Relaxed structures from a DFT study of interstitial O in Al4Sb3As (P-43m)

They can include metastable forms and reference structures, such as a clean host or a free molecule. Learned potentials proposed many of the starting structures, and made any amorphous part.

A periodic cell (Al24As6OSb18, charge -2), relaxed in r2SCAN+rVV10:
49
Lattice="-6.0351 -6.0351 6.0351 -6.0351 6.0351 6.0351 -6.0351 0 -12.0703" pbc="T T T"
Al -7.407 1.449 -7.56
Sb -9.052 -2.844 -6.036
As -6.011 0.018 -6.028
Sb -9.05 2.83 -6.036
Al -10.252 -4.906 -4.9
Al -13.442 -1.542 -4.623
Al -7.469 -1.368 -4.561
Al -10.696 1.449 -4.516
Al -4.638 1.516 -4.545
Al -13.493 4.521 -4.54
Sb -11.911 -3.154 -3.16
Sb -3.031 0.013 -3.054
Sb -6.049 -3.02 -3.022
Sb -9.063 0.018 -2.974
Sb -12.223 2.884 -2.878
Al -10.645 -1.514 -1.499
Al -4.588 -1.422 -1.456
Al -7.444 1.513 -1.485
Al -10.693 4.495 -1.414
Al -16.268 -1.135 -1.13
Al -13.881 1.136 -1.143
Sb -9.051 -3.003 0.023
O -15.085 0.003 -0.005
As -11.982 -0.019 -0.008
As -6.033 0.036 -0.005
As -0.083 -0.023 0.003
Sb -9.031 3.011 0.037
Al -13.898 -1.137 1.127
Al -7.474 -1.424 1.446
Al -10.596 1.432 1.459
Al -4.622 1.512 1.477
Al -7.433 4.55 1.5
Sb -12.22 -2.878 2.888
Sb -6.017 -3.022 3.015
Sb -9.029 0.011 3.045
Sb -3.008 0.017 2.968
Sb -5.879 3.157 3.14
Sb -15.112 -0.032 3.194
Al -10.664 -1.484 4.527
Al -7.427 1.516 4.541
Al -7.502 -4.602 4.573
Al -4.598 -1.37 4.557
Al -13.512 1.453 4.637
Sb -9.072 -3.023 5.993
As -12.068 -0.016 6.03
As -6.056 0.016 6.024
Sb -9.051 3.034 6.007
Al -10.624 1.452 7.426
Sb -9.023 -0.032 8.871

A periodic cell (Al24As6OSb18), relaxed in r2SCAN+rVV10 with forces of up to 0.30 eV/Å left:
49
Lattice="-6.0351 -6.0351 6.0351 -6.0351 6.0351 6.0351 -6.0351 0 -12.0703" pbc="T T T"
Al -10.602 -1.454 -7.488
Al -7.469 1.448 -7.54
Sb -8.98 -2.97 -6.057
As -6.03 0.017 -6.09
Sb -9.033 2.987 -6.045
O -11.779 -5.135 -5.16
Al -4.62 1.464 -4.66
Al -13.476 -1.471 -4.597
Al -7.441 -1.413 -4.617
Al -10.62 1.432 -4.609
Al -10.462 -4.358 -4.381
Sb -3.12 -0.062 -3.135
Sb -12.074 3.009 -3.061
Sb -6.061 -3.017 -3.019
Sb -15.064 -0.015 -3.037
Sb -9.044 -0.006 -3.042
Sb -12.037 -2.883 -2.893
Al -4.618 -1.465 -1.459
Al -13.496 1.447 -1.457
Al -7.48 1.439 -1.478
Al -10.63 4.59 -1.484
Al -10.589 -1.353 -1.357
Sb -9.027 -3.018 -0.01
As -6.047 -0.013 -0.024
Sb -9.082 2.985 -0.045
As -12.07 0.05 0.051
Al -13.505 -1.455 1.435
Al -7.46 -1.471 1.444
Al -4.602 1.421 1.408
Al -7.515 4.535 1.406
Al -10.616 1.465 1.481
Sb -12.057 -3.025 3.004
Sb -6.028 -3.045 3.027
Sb -15.033 -0.015 3.044
Sb -9.047 -0.035 3.004
Sb -3.02 -0.013 2.97
Sb -6.062 2.972 2.98
Al -7.625 -4.625 4.428
Al -4.54 4.499 4.509
Al -10.601 -1.479 4.594
Al -13.488 1.421 4.609
Al -7.486 1.408 4.576
As -6.369 5.74 5.738
Sb -9.029 -3.053 6.036
As -12.082 -0.063 6.037
As -6.025 -0.015 6.017
Sb -9.165 2.892 5.985
Al -7.633 4.422 7.442
Al -10.681 1.368 7.496

A periodic cell (Al24As6OSb18, charge -1, atomic moments summing to 0.5 μB), relaxed in r2SCAN+rVV10 with forces of up to 0.24 eV/Å left:
49
Lattice="-6.0351 -6.0351 6.0351 -6.0351 6.0351 6.0351 -6.0351 0 -12.0703" pbc="T T T"
Al -7.381 1.431 -7.572
Sb -9.049 -2.838 -6.037
As -6.002 0.005 -6.034
Sb -9.05 2.797 -6.037
Al -10.256 -4.886 -4.895
Al -13.466 -1.54 -4.634
Al -7.46 -1.37 -4.562
Al -4.62 1.501 -4.578
Al -10.719 1.434 -4.502
Al -13.475 4.527 -4.528
Sb -11.923 -3.151 -3.179
Sb -6.043 -3.02 -3.021
Sb -9.068 0.006 -2.983
Sb -3.036 0.016 -3.046
Sb -12.212 2.887 -2.862
Al -10.664 -1.509 -1.509
Al -4.584 -1.427 -1.454
Al -7.47 1.482 -1.469
Al -10.67 4.496 -1.407
Al -16.267 -1.095 -1.113
Al -13.88 1.151 -1.149
Sb -9.062 -2.991 0.008
O -15.086 0.023 -0.004
As -11.977 -0.007 -0.014
As -6.034 0.022 -0.006
As -0.089 -0.011 0.011
Sb -8.999 3.013 0.059
Al -13.902 -1.097 1.113
Al -7.48 -1.43 1.447
Al -10.593 1.441 1.46
Al -4.593 1.48 1.457
Al -7.407 4.588 1.519
Sb -12.225 -2.935 2.885
Sb -6.023 -3.022 3.015
Sb -9.026 0.015 3.038
Sb -3.002 0.006 2.977
Sb -5.877 3.093 3.143
Sb -15.106 -0.025 3.194
Al -10.692 -1.452 4.507
Al -7.504 -4.596 4.571
Al -4.602 -1.374 4.556
Al -13.514 1.468 4.637
Al -7.446 1.496 4.58
Sb -9.097 -3.02 5.969
As -12.067 0.002 6.03
As -6.058 0.003 6.031
Sb -9.04 3.047 6.023
Al -10.623 1.467 7.427
Sb -9.034 -0.028 8.87

A periodic cell (Al24As6OSb18, charge +2), relaxed in r2SCAN+rVV10 with forces of up to 0.30 eV/Å left:
49
Lattice="-6.0351 -6.0351 6.0351 -6.0351 6.0351 6.0351 -6.0351 0 -12.0703" pbc="T T T"
Sb -9.082 -0.153 -8.915
Al -7.532 1.422 -7.47
Al -10.756 -1.573 -7.333
As -5.973 0.069 -6.093
Sb -8.774 -3.07 -6.006
As -12.097 -0.002 -5.975
Sb -9.047 3.031 -6.033
Al -11.087 -4.54 -4.742
Al -7.333 -1.352 -4.573
Al -10.587 1.439 -4.59
Al -4.519 1.455 -4.621
O -9.339 -4.605 -4.535
Sb -3.033 -0.058 -3.074
Sb -8.99 0.006 -3.057
Sb -12.031 3.04 -3.059
Sb -12.152 -2.973 -2.984
Sb -15.1 0.022 -2.989
Al -10.626 4.706 -1.572
Al -10.491 -1.499 -1.507
Al -4.578 -1.444 -1.452
Al -13.366 1.349 -1.525
Al -7.433 1.453 -1.479
As -11.917 -0.031 -0.071
Sb -8.998 3.113 -0.131
Sb -8.969 -3.042 -0.015
As -6.024 -0.01 -0.007
Al -13.345 -1.518 1.317
Al -7.458 -1.435 1.448
Al -10.534 1.489 1.37
Al -7.437 4.574 1.427
Al -4.6 1.364 1.508
Sb -6.071 -3.052 3.033
Sb -11.993 -3.031 3.003
Sb -14.749 -0.009 2.981
Sb -9.028 0.014 2.99
Sb -11.999 3.009 2.968
Sb -6.025 2.988 3.021
Al -7.58 -4.613 4.53
Al -10.571 -1.458 4.589
Al -7.472 1.432 4.587
Al -4.577 4.563 4.569
Al -13.341 1.481 4.657
As -6.18 5.934 5.934
Sb -9.079 2.985 6.009
Sb -9.072 -3.084 6.077
As -11.984 -0.029 6.072
Al -7.558 -1.434 7.484
Al -10.607 1.46 7.51
Al -7.558 4.526 7.492

A periodic cell (Al24As6OSb18, charge +1, atomic moments summing to 0.5 μB), relaxed in r2SCAN+rVV10 with forces of up to 0.17 eV/Å left:
49
Lattice="-6.0351 -6.0351 6.0351 -6.0351 6.0351 6.0351 -6.0351 0 -12.0703" pbc="T T T"
Al -7.424 1.415 -7.582
Sb -8.973 -2.993 -6.109
As -6.04 -0.006 -6.08
Sb -8.941 2.964 -6.058
Al -10.376 -4.788 -4.804
Al -13.478 -1.508 -4.601
Al -7.46 -1.437 -4.598
Al -10.572 1.427 -4.646
Al -4.643 1.459 -4.636
Sb -11.97 -3.21 -3.233
Sb -15.004 0.012 -3.057
Sb -3.145 -0.032 -3.052
Sb -11.955 3.036 -3.059
Sb -6.032 -3.013 -3.023
Sb -9.048 -0.012 -3.031
Sb -6.016 3.005 -2.995
Al -10.64 -1.527 -1.552
Al -13.426 1.473 -1.509
Al -4.675 -1.412 -1.386
Al -7.51 1.464 -1.441
Al -10.574 4.612 -1.434
Al -16.431 -1.273 -1.259
As -12.052 -0.04 -0.063
Sb -9.082 -3.008 -0.007
O -16.981 -0.014 -0.011
Sb -9.054 3.017 0.038
As -6.095 0.059 0.068
As -0.798 0.08 0.084
Al -13.445 -1.483 1.437
Al -10.635 1.416 1.428
Al -7.523 -1.44 1.461
Al -7.503 4.583 1.509
Al -1.691 -1.646 1.632
Al -4.697 1.545 1.557
Sb -6.037 -3.017 3.013
Sb -15.001 -0.042 3.025
Sb -9.055 0.025 3.045
Sb -3.137 0.024 3.069
Sb -6.019 3.216 3.239
Al -7.765 -4.384 4.425
Al -4.647 -1.456 4.646
Al -10.689 -1.379 4.599
Al -13.526 1.489 4.597
Al -7.488 1.485 4.619
Sb -9.188 2.951 6.033
Sb -9.192 -2.94 6.095
As -12.161 -0.001 6.058
As -6.065 0.01 6.054
Al -10.69 1.361 7.506

A periodic cell (Al24As6OSb18, charge +1, atomic moments summing to 0.5 μB), relaxed in r2SCAN+rVV10 with forces of up to 0.29 eV/Å left:
49
Lattice="-6.0351 -6.0351 6.0351 -6.0351 6.0351 6.0351 -6.0351 0 -12.0703" pbc="T T T"
Sb -9.046 -0.045 -9.016
Al -10.604 -1.492 -7.439
Al -7.472 1.368 -7.443
Sb -9.048 3.009 -6.063
As -5.971 -0.016 -5.995
Sb -9.021 -2.811 -5.763
Al -10.851 1.556 -4.863
Al -13.511 4.588 -4.583
Al -10.613 -4.57 -4.54
Al -7.287 -1.247 -4.276
Sb -2.982 -0.052 -3.092
Sb -12.129 -3.045 -2.987
Sb -15.099 0.053 -2.958
O -7.742 -0.157 -2.91
Sb -12.138 2.983 -2.945
Sb -9.831 0.491 -2.72
Al -7.168 1.086 -1.711
Al -4.483 -1.518 -1.451
Al -10.599 4.493 -1.384
Al -10.845 -1.502 -1.277
Al -13.627 1.525 -1.273
Sb -8.923 2.761 -0.184
Sb -8.961 -2.958 -0.093
As -5.905 -0.095 0.028
As -18.074 -0.007 0.026
As -12.234 -0.022 0.133
Al -10.512 -4.55 1.367
Al -10.582 1.366 1.383
Al -7.446 4.5 1.359
Al -7.412 -1.481 1.458
Al -4.531 1.421 1.458
Al -13.614 -1.501 1.565
Sb -12.001 -3.052 2.972
Sb -5.996 -3.063 3.04
Sb -9.055 -0.074 2.969
Sb -11.94 2.941 3.005
Sb -6.019 2.98 2.992
Sb -15.148 -0.025 3.092
Al -13.465 1.417 4.536
Al -7.521 1.412 4.505
Al -7.463 -4.643 4.573
Al -10.601 -1.485 4.59
Al -4.6 4.585 4.568
Sb -9.027 -3.048 6.034
As -6.141 -0.068 5.952
As -12.049 -0.027 6.012
Sb -8.983 2.968 6.044
Al -7.53 -1.442 7.53
Al -10.612 1.43 7.469

A periodic cell (Al24As6OSb18), relaxed in r2SCAN+rVV10 with forces of up to 0.20 eV/Å left:
49
Lattice="-6.0351 -6.0351 6.0351 -6.0351 6.0351 6.0351 -6.0351 0 -12.0703" pbc="T T T"
Sb -9.058 0.134 -8.997
Al -10.509 -1.48 -7.507
Al -7.45 1.522 -7.446
As -6.03 0.017 -6.063
Sb -8.977 -3.018 -6.041
As -11.938 -0.109 -6.011
Sb -9.062 3.052 -6.008
Al -10.597 -4.531 -4.592
Al -13.507 -1.457 -4.594
Al -7.472 -1.41 -4.589
Al -10.636 1.485 -4.575
Al -4.593 1.456 -4.598
Sb -12.268 3.113 -3.244
Sb -12.041 -2.976 -3.003
Sb -15.073 -0.041 -2.99
Sb -9.057 0.038 -3.022
Sb -2.998 0.043 -3.023
Sb -5.968 -2.8 -2.918
Al -10.715 4.601 -1.58
Al -13.486 1.483 -1.505
Al -7.475 1.477 -1.464
Al -16.668 -1.429 -1.417
Al -10.602 -1.398 -1.425
Al -4.295 -1.317 -1.16
Sb -9.154 3.012 -0.087
Sb -9.045 -2.999 0.006
As -12.059 0.066 0.001
As -6.014 0.08 0.026
O -2.994 -1.609 0.137
Al -1.673 -1.176 1.243
Al -13.53 -1.379 1.43
Al -7.464 -1.407 1.408
Al -7.609 4.565 1.393
Al -4.583 1.536 1.465
Al -10.684 1.555 1.508
Sb -5.941 -2.957 2.919
Sb -12.086 -2.988 2.977
Sb -9.067 0.014 3.007
Sb -15.079 0.059 3.018
Sb -6.06 3.096 2.993
Al -7.411 -4.507 4.488
Al -7.194 1.269 4.512
Al -10.634 -1.46 4.577
Al -13.474 1.53 4.553
Sb -9.289 2.337 5.549
As -6.009 -5.926 5.989
Sb -9.017 -3.006 5.993
As -12.152 -0.068 6.008
Al -10.684 1.269 7.507

A periodic cell (Al24As6OSb18, charge -1, atomic moments summing to 0.5 μB), relaxed in r2SCAN+rVV10 with forces of up to 0.22 eV/Å left:
49
Lattice="-6.0351 -6.0351 6.0351 -6.0351 6.0351 6.0351 -6.0351 0 -12.0703" pbc="T T T"
Al -7.584 1.47 -7.546
Sb -9.066 -2.953 -6.05
As -6.149 0.058 -6.062
As -12.096 -5.979 -5.983
As -12.035 -0.018 -6.006
Sb -9.064 3.028 -5.998
Al -10.631 -4.521 -4.585
Al -13.499 -1.477 -4.604
Al -4.573 1.378 -4.631
Al -7.548 -1.368 -4.534
Al -10.615 1.448 -4.533
Sb -2.915 -0.183 -3.197
Sb -12.157 3.056 -3.071
Sb -12.061 -2.987 -2.981
Sb -8.96 0.18 -2.866
Al -4.519 -1.553 -1.565
Al -10.573 -1.398 -1.462
Al -10.792 4.704 -1.531
Al -13.53 1.473 -1.446
Al -16.616 -1.345 -1.318
Al -7.196 1.737 -1.071
As -5.961 -0.206 -0.091
Sb -9.345 3.097 -0.094
Sb -9.064 -3.048 -0.017
As -12.101 -0.022 -0.022
O -6.317 2.692 0.256
Al -7.123 4.113 1.077
Al -4.989 1.76 1.151
Al -7.438 -1.509 1.392
Al -10.691 1.431 1.416
Al -13.5 -1.478 1.452
Al -1.564 -1.369 1.45
Sb -8.947 0.075 2.902
Sb -3.188 0.189 2.866
Sb -11.997 -3.023 2.975
Sb -6.027 -3.041 3.019
Sb -15.102 0.005 2.989
Sb -12.128 2.989 2.975
Sb -5.985 3.101 3.265
Al -7.49 -4.664 4.511
Al -10.503 -1.401 4.465
Al -4.559 -1.383 4.514
Al -13.523 1.422 4.582
Al -7.447 1.43 4.64
As -12.004 -0.02 5.949
Sb -9.01 -3.017 5.955
Sb -9.058 2.975 6.033
Al -10.638 1.423 7.469
Sb -9.048 -0.007 9.047

A periodic cell (Al24As6OSb18, charge -2), relaxed in r2SCAN+rVV10 with forces of up to 0.14 eV/Å left:
49
Lattice="-6.0351 -6.0351 6.0351 -6.0351 6.0351 6.0351 -6.0351 0 -12.0703" pbc="T T T"
Al -7.469 1.392 -7.404
Sb -9.023 -3.018 -6.069
As -6.012 -0.059 -5.986
Sb -9.087 2.955 -6.028
Al -11.033 -4.3 -4.863
Al -7.481 -1.496 -4.57
Al -10.671 1.398 -4.592
Al -4.565 1.384 -4.513
Sb -6.105 3.016 -3.066
Sb -6.039 -3.018 -2.963
Sb -9.077 -0.03 -3.004
Sb -12.09 2.962 -2.989
Sb -2.892 0.13 -2.869
Sb -12.046 -3 -2.762
Al -4.53 -1.42 -1.468
Al -13.593 1.362 -1.494
Al -10.603 4.615 -1.513
Al -7.503 1.446 -1.447
Al -10.617 -1.397 -1.317
Sb -9.077 -3.044 0.047
As -6.075 -0.048 -0.02
Sb -9.078 3.032 -0.009
As -12.122 0.024 0.056
Al -4.661 1.403 1.431
Al -7.484 -1.495 1.455
Al -13.633 -1.422 1.469
Al -10.653 1.474 1.46
Al -7.558 4.612 1.501
Sb -2.942 0.031 2.938
Sb -15.251 0.145 2.876
Sb -5.997 -3.031 2.985
Sb -9.081 -0.02 3.005
Sb -6.09 2.963 3.002
Al -10.769 -1.397 4.54
Al -4.508 -1.435 4.503
Al -13.616 1.418 4.549
Al -7.501 1.404 4.609
Al -7.215 -4.301 4.987
Sb -9.324 -2.999 5.975
As -6.01 -0.059 5.983
As -12.168 0.015 6.035
Sb -9.094 2.958 6.048
As -5.983 5.81 5.966
O -6.3 -3.346 6.288
Al -7.187 -1.969 7.166
Al -7.456 4.502 7.445
Al -10.612 1.347 7.519
Sb -8.911 -0.193 8.884
Al -10.545 -1.524 10.502

A periodic cell (Al24As6OSb18, charge +2), relaxed in r2SCAN+rVV10 with forces of up to 0.16 eV/Å left:
49
Lattice="-6.0351 -6.0351 6.0351 -6.0351 6.0351 6.0351 -6.0351 0 -12.0703" pbc="T T T"
Sb -9.051 -0.014 -9
Al -10.597 -1.471 -7.417
Al -7.463 1.394 -7.438
Sb -9.08 2.994 -6.058
As -5.986 -0.004 -5.983
As -12.052 6.029 -6.015
Sb -9.034 -2.81 -5.75
Al -10.877 1.632 -4.759
Al -10.633 -4.567 -4.538
Al -13.567 -1.44 -4.535
Al -7.318 -1.231 -4.279
Sb -2.992 -0.073 -3.135
Sb -12.11 -3.006 -2.974
Sb -15.118 0.036 -2.955
O -7.774 -0.098 -2.922
Sb -12.242 3.037 -2.938
Sb -9.779 0.572 -2.577
Al -6.957 1.024 -1.738
Al -4.452 -1.568 -1.474
Al -10.67 4.514 -1.413
Al -13.662 1.517 -1.265
Al -10.835 -1.497 -1.222
Sb -9.038 2.571 -0.363
Sb -8.936 -2.96 -0.095
As -5.836 -0.153 0.047
As -12.282 -0.045 0.143
Al -10.504 -4.547 1.339
Al -1.488 -1.407 1.438
Al -10.631 1.309 1.393
Al -4.498 1.424 1.444
Al -7.37 4.544 1.352
Al -7.404 -1.489 1.467
Al -13.662 -1.517 1.568
Sb -11.973 -3.03 2.948
Sb -5.981 -3.046 3.05
Sb -9.032 -0.062 2.971
Sb -6.03 2.945 2.963
Sb -11.952 2.951 2.977
Sb -15.17 -0.027 3.098
Al -7.446 -4.656 4.543
Al -13.469 1.418 4.508
Al -7.492 1.394 4.543
Al -10.563 -1.489 4.579
Al -4.626 4.579 4.566
Sb -9.002 -3.056 6.016
As -6.098 -0.051 6.025
As -12.024 -0.016 5.968
Sb -8.971 2.952 6.047
Al -10.611 1.435 7.48

A periodic cell (Al24As6OSb18, charge +1, atomic moments summing to 0.5 μB), relaxed in r2SCAN+rVV10 with forces of up to 0.30 eV/Å left:
49
Lattice="-6.0351 -6.0351 6.0351 -6.0351 6.0351 6.0351 -6.0351 0 -12.0703" pbc="T T T"
Sb -9.047 0.112 -9.026
Al -10.461 -1.466 -7.466
Al -7.45 1.514 -7.465
As -6.022 0.024 -6.06
Sb -8.929 -3.023 -5.982
As -11.949 -0.087 -6.023
Sb -9.064 3.058 -6.045
Al -10.605 -4.538 -4.59
Al -13.491 -1.46 -4.604
Al -10.626 1.497 -4.593
Al -4.603 1.485 -4.612
Al -7.394 -1.392 -4.523
Sb -12.265 3.117 -3.26
Sb -12.03 -2.972 -3.002
Sb -15.058 -0.014 -3.03
Sb -9.048 0.046 -3.024
Sb -2.995 0.084 -3.045
Sb -5.869 -2.904 -2.824
Al -10.728 4.612 -1.59
Al -13.478 1.496 -1.512
Al -7.497 1.507 -1.47
Al -16.664 -1.397 -1.434
Al -10.59 -1.395 -1.433
Al -4.317 -1.148 -1.139
Sb -9.185 3.013 -0.092
Sb -9.035 -2.992 0.003
As -12.065 0.055 -0.013
O -3.035 -1.669 0.084
As -6.057 0.13 0.057
Al -1.694 -1.215 1.193
Al -13.532 -1.39 1.413
Al -7.449 -1.427 1.418
Al -7.646 4.54 1.401
Al -10.651 1.492 1.482
Al -4.581 1.555 1.484
Sb -12.094 -2.981 2.976
Sb -5.922 -2.932 2.961
Sb -15.077 0.047 3.004
Sb -9.066 -0.029 3.007
Sb -6.061 3.124 2.992
Al -7.184 1.262 4.445
Al -7.412 -4.49 4.497
Al -10.646 -1.476 4.591
Al -13.497 1.48 4.593
Sb -9.309 2.289 5.563
As -6.022 -5.929 5.979
Sb -9.019 -3.005 6
As -12.182 -0.106 6.028
Al -10.779 1.257 7.531

A periodic cell (Al24As6OSb18, charge +2), relaxed in r2SCAN+rVV10 with forces of up to 0.17 eV/Å left:
49
Lattice="-6.0351 -6.0351 6.0351 -6.0351 6.0351 6.0351 -6.0351 0 -12.0703" pbc="T T T"
Sb -9.008 0.074 -9.02
Al -10.381 -1.494 -7.416
Al -7.418 1.482 -7.448
Sb -9.035 3.056 -6.061
As -11.901 -0.116 -5.999
As -5.996 -0.001 -6.023
Sb -8.861 -3.06 -5.918
Al -10.579 -4.563 -4.561
Al -13.446 -1.497 -4.597
Al -10.581 1.485 -4.579
Al -4.586 1.479 -4.592
Al -7.314 -1.419 -4.442
Sb -12.224 3.093 -3.24
Sb -15.006 -0.002 -3.06
Sb -11.995 -2.995 -2.973
Sb -9.009 0.029 -2.998
Sb -2.987 0.077 -3.021
Al -10.709 4.599 -1.56
Al -13.434 1.481 -1.488
Al -16.648 -1.386 -1.43
Al -10.557 -1.412 -1.412
Al -7.471 1.497 -1.441
Al -4.294 -1.136 -1.098
Sb -9.18 2.979 -0.07
Sb -9.001 -2.992 0.046
As -12.039 0.022 0.006
O -3.009 -1.762 0.054
As -6.039 0.12 0.096
Al -1.663 -1.251 1.192
Al -13.509 -1.411 1.435
Al -7.668 4.505 1.433
Al -7.413 -1.436 1.468
Al -10.617 1.442 1.498
Al -4.563 1.536 1.525
Sb -12.073 -2.996 2.998
Sb -5.901 -2.93 3.036
Sb -15.053 0.021 3.034
Sb -6.048 3.129 3.014
Sb -9.047 -0.042 3.069
Sb -11.808 3.038 3.308
Al -7.409 -4.506 4.534
Al -7.114 1.24 4.46
Al -10.633 -1.508 4.632
Al -13.489 1.449 4.639
Sb -9.219 2.188 5.738
As -6.001 -5.939 5.995
Sb -9.006 -3.029 6.041
As -12.2 -0.162 6.054
Al -10.888 1.213 7.59

A periodic cell (Al24As6OSb18, charge -1, atomic moments summing to 0.5 μB), relaxed in r2SCAN+rVV10 with forces of up to 0.14 eV/Å left:
49
Lattice="-6.0351 -6.0351 6.0351 -6.0351 6.0351 6.0351 -6.0351 0 -12.0703" pbc="T T T"
Sb -9.105 -0.062 -8.735
Al -10.552 4.516 -7.536
Al -7.438 1.442 -7.366
Sb -9.067 -3 -5.964
As -5.988 0.006 -5.963
As -12.08 0.052 -5.972
Sb -9.019 3.032 -5.981
Al -7.512 -1.401 -4.552
Al -10.571 -4.62 -4.537
Al -13.515 -1.367 -4.534
Al -4.521 1.445 -4.546
Al -10.692 1.561 -4.537
Sb -12.244 3.197 -3.059
Sb -12.101 -3.051 -3.016
Sb -6.081 -3.039 -3.04
Sb -2.971 -0.071 -3.043
Sb -15.08 0.052 -2.979
Sb -9.104 0.06 -2.993
Al -4.581 -1.509 -1.493
Al -10.651 -1.449 -1.448
Al -7.458 1.43 -1.415
Al -13.526 1.523 -1.43
Al -10.656 4.586 -1.447
Sb -9.058 -2.97 0.027
As -6.011 -0.06 -0.023
As -17.895 -0.043 -0.02
As -12.077 0.029 -0.007
Sb -9.045 3.03 -0.018
O -2.721 0.253 0.261
Al -1.763 -1.04 1.142
Al -4.092 1.123 1.115
Al -10.619 1.476 1.424
Al -7.421 -1.474 1.502
Al -13.49 -1.425 1.484
Al -7.383 4.514 1.461
Sb -5.849 2.857 2.932
Sb -12.038 -3.014 3.049
Sb -9.029 0.051 2.976
Sb -15.061 -0.009 3.083
Sb -6.203 -3.15 3.162
Al -10.656 -1.308 4.556
Al -13.534 1.477 4.637
Al -7.44 1.473 4.569
Al -4.742 -1.55 4.697
Al -7.771 -4.857 4.998
Sb -9.077 -2.759 6.018
Sb -9.069 2.964 6.031
As -12.081 0.053 6.072
Al -10.662 1.504 7.56

A periodic cell (Al24As6OSb18, charge -2), relaxed in r2SCAN+rVV10 with forces of up to 0.17 eV/Å left:
49
Lattice="-6.0351 -6.0351 6.0351 -6.0351 6.0351 6.0351 -6.0351 0 -12.0703" pbc="T T T"
Sb -9.038 0.017 -9.046
Al -7.459 1.463 -7.486
Al -10.588 -1.433 -7.446
As -12.082 -6.012 -6.002
Sb -9.022 -3.013 -5.981
As -12.041 -0.019 -5.962
As -6.005 0.046 -6.036
Sb -9.08 2.985 -6.031
Al -7.504 -1.315 -4.587
Al -13.519 4.569 -4.567
Al -10.619 -4.599 -4.536
Al -10.628 1.455 -4.523
Sb -12.056 -2.989 -3.004
Sb -6.039 -2.76 -3.008
Sb -15.027 -0.008 -2.957
Sb -2.97 0.051 -2.984
Sb -12.07 3.032 -2.959
Sb -6.036 2.957 -3.007
Sb -9.062 0.051 -2.938
Al -10.563 -1.489 -1.368
Al -16.656 -1.421 -1.413
Al -4.542 -1.346 -1.406
Al -13.467 1.425 -1.376
Al -7.504 1.514 -1.341
Al -10.573 4.54 -1.346
Sb -8.894 -3.16 -0.144
As -5.99 0.045 0.047
As -12.066 -0.06 0.051
Sb -9.195 2.878 0.205
Al -10.548 -4.531 1.429
Al -7.401 -1.547 1.363
Al -4.526 1.528 1.448
Al -13.54 -1.504 1.482
Al -7.551 4.513 1.501
Al -10.909 1.138 1.958
Sb -15.124 -0.05 3.042
Sb -8.784 -0.063 3
Sb -5.98 -3.021 3.065
Sb -6.009 3.031 3.07
O -11.843 0.237 3.292
Al -10.904 -1.035 4.273
Al -13.106 1.169 4.293
Al -7.399 1.429 4.632
Al -7.506 -4.508 4.66
Sb -9.18 -2.875 5.915
Sb -9.056 2.99 6.036
As -12.078 -0.038 6.245
Al -7.527 -1.502 7.463
Al -10.588 1.42 7.567

A periodic cell (Al48As12OSb36, charge -2), relaxed in r2SCAN+rVV10 with forces of up to 0.10 eV/Å left:
97
Lattice="6.0351 12.0703 6.0351 6.0351 6.0351 -12.0703 -6.0351 12.0703 -6.0351" pbc="T T T"
Al 1.448 16.65 -13.529
Al 4.59 25.616 -13.504
Sb -2.968 15.118 -12.099
Sb 3.012 15.057 -12.094
As 0.009 18.106 -12.084
As 6.019 18.068 -12.083
Sb 3.027 21.124 -12.073
As 6.016 24.179 -12.051
As 6.008 12.117 -12.036
Al 4.574 10.628 -10.621
Al 1.435 13.517 -10.632
Al 7.465 13.544 -10.607
Al 4.569 16.633 -10.643
Al -1.436 16.661 -10.625
Al 1.449 19.549 -10.639
Al 7.416 19.534 -10.617
Al 4.595 22.7 -10.617
Sb 3.07 6.092 -9.104
Sb 6.051 9.067 -9.056
Sb 3.021 18.1 -9.056
Sb 6.062 27.127 -9.062
Sb -0.035 9.074 -9.039
Sb 3.009 12.074 -9.04
Sb 0 15.084 -9.044
Sb 6.034 15.111 -9.029
Sb 6.033 21.13 -9.024
Sb 3.016 24.145 -9.05
Al 7.564 22.767 -7.569
Al 4.598 7.516 -7.478
Al 1.435 10.623 -7.466
Al 7.493 10.637 -7.485
Al -1.491 13.472 -7.536
Al 4.585 13.526 -7.471
Al 1.446 16.654 -7.48
Al 7.504 16.696 -7.49
Al 4.592 19.555 -7.473
Al 1.476 22.616 -7.517
Al 4.61 25.586 -7.472
Al 10.616 19.538 -7.413
As 6.063 24.117 -6.055
Sb 3.025 9.069 -6.009
As -5.996 12.043 -6.034
As -0.003 12.085 -6.028
As 6.032 12.06 -6.033
Sb -2.984 15.085 -6.026
Sb 3.006 15.083 -6.022
Sb 9.053 15.107 -6.035
As 0.003 18.116 -6.035
As 6.046 18.117 -6.035
Sb 3.046 21.111 -6.017
Sb 9.02 21.143 -6.037
Al 1.435 7.475 -4.601
Al -1.434 10.609 -4.598
Al -4.576 13.525 -4.593
Al 7.477 13.525 -4.6
Al -1.442 16.662 -4.589
Al 4.596 16.659 -4.6
Al 10.665 16.653 -4.59
Al 1.455 19.563 -4.582
Al 7.459 19.598 -4.58
Al 4.551 22.763 -4.557
Al 4.535 10.691 -4.531
Al 1.499 13.466 -4.535
Sb 2.899 24.319 -3.184
Sb 6.021 9.036 -3.056
Sb 6.066 15.119 -3.056
Sb 3.013 6.029 -3.017
Sb 0.023 9.061 -3.007
Sb -3.01 12.065 -3.021
Sb -0.008 15.081 -3.044
Sb 3.027 18.102 -3.016
Sb 0.02 21.121 -2.993
Sb 3.17 12.24 -2.877
Sb 0.035 3.044 -2.766
Al -1.491 7.439 -1.524
Al 4.583 7.49 -1.457
Al 1.512 10.685 -1.507
Al -1.44 13.519 -1.453
Al 1.356 16.719 -1.485
Al 7.558 16.693 -1.517
Al 1.526 22.765 -1.527
Al 4.6 19.542 -1.425
Al 1.477 4.653 -1.342
Al 4.875 13.835 -1.045
Sb 2.994 9.044 -0.01
As 6.062 11.876 -0.023
Sb 2.772 15.11 -0.033
As 6.083 18.083 -0.04
Sb 3.013 21.137 -0.021
O 5.794 14.792 0.248
Al 4.908 16.163 1.129
Al 7.09 13.836 1.167
Al 4.59 10.568 1.446
Al 1.528 19.512 1.48
Sb 3.194 17.956 2.838
Sb 3.028 6.056 3.019
Sb 3.047 12.094 2.992
